hexagonal PbI2(0001) [4H polytype] covered by cubic SrMg(111) by r²SCAN+rVV10 (remark: this method failed a lab check: work of separation) => work of separation 1.20 J m⁻²
cubic Si(100) covered by tetragonal CuAlSe2(101), lattice match 4 by r²SCAN+rVV10 => work of separation 1.35 J m⁻², shortest distance across the interface 2.23 Å, interfacial dipole energy -0.0403 eV
fcc Ni(111) covered by bcc Li(111), lattice match 2 by r²SCAN+rVV10 => work of separation 2.34 J m⁻², shortest distance across the interface 2.41 Å, V_CPD -2.07 eV
Fm-3m NbN(100) on Pnnm PtO2(110) by r²SCAN+rVV10 (remark: this method failed a lab check: work of separation) => work of separation 3.59 J m⁻²
half-Heusler YNiSb(110) covered by body-centered tetragonal In(001) by r²SCAN+rVV10 (remark: this method failed a lab check: work of separation) => work of separation 1.42 J m⁻²
chalcopyrite CuInTe2(110) covered by cubic TiPtGe(110) by r²SCAN+rVV10 => work of separation 2.01 J m⁻², shortest distance across the interface 2.39 Å, interfacial dipole energy -0.0264 eV
Ru(0001) on HfO2(001) (baddeleyite structure) by r²SCAN+rVV10 (remark: this method failed a lab check: a work of adhesion's change between two substrates) => work of separation 1.64 J m⁻², effective work of adhesion min(W_sep, 2γ_metal) 1.64 J m⁻², wetting angle 120 deg
cubic LaPd3(110) covered by fcc Co(111), lattice match 3 by r²SCAN+rVV10 => work of separation 3.29 J m⁻², shortest distance across the interface 2.49 Å, V_CPD 1.07 eV